Calculated properties

r²SCAN predicts that PtGe₂ in Pnnm, no. 58 has a bulk modulus of 127 GPa.

PBEsol+DMFT at 600 K with no U on the anions, paramagnetic, at long wavelengths gives ZnFeO(PO₄) in Cc, no. 9 a long-wave refractive index by DMFT of 1.81.